Computed values

Formula & Space group & Case & Functional & Remark & Result & measured \\
\hline
BaSrGeSe4 & Pm, monoclinic & - & LDA & doubtful: it includes the strain energy of another functional's geometry & alloy formation enthalpy from the P21/m parent compounds Ba2GeSe4 and Sr2GeSe4 8.373 meV/atom & - \\
LaMo2Si2C & P4/mmm, tetragonal & - & PBEsol & - & elastic tensor component C33 300.7 GPa; elastic tensor component C44 96.58 GPa; ν_H 0.249; isotropic aggregate V_P 6.866 km/s; speed of sound (shear waves, polycrystal) 3.970 km/s; θ_D^el 520.6 K & - \\
AgMnInS3 & P1, triclinic & - & Hartree-Fock & - & average volume per atom 27.2 Å³ per atom & - \\
NaCa2CsCl6 & R3, rhombohedral & lattice parameters set to NaSr2CsCl6 values & SCAN & - & calculated smallest direct gap 5.611 eV & - \\
ilmenite-type zinc metatitanate & R-3, rhombohedral & uniaxial strain ∥ [0001]: +2.25% & r2SCAN & without LO-TO splitting & highest phonon wavenumber at q = 0 (without LO–TO splitting) 702 cm^-1 & - \\
silver orthophosphate & R3c, rhombohedral & - & MACE-MPA-0 (machine-learned potential) & - & ΔH_f -1.21 eV per atom & Ag3PO4 (P-43n): formation enthalpy = -1.2804 eV/atom \\
Sr2TeI2 & P-3m1, trigonal & ε_biax = +2% in the (0001) plane & HSE06+D3 & without LO-TO splitting & highest phonon wavenumber at q = 0 (without LO–TO splitting) 145 cm^-1 & - \\
ZrMoSi2 & Pmm2, orthorhombic & - & PBEsol & - & volumetric mass density 6.288 g/cc; average nearest-neighbour interatomic distance 2.627 Å; unit-cell parameter a 3.186 Å; b 4.076 Å; cell length c 4.947 Å; ⟨d⟩ from the Zr site to its 12 NNs 2.896 Å & - \\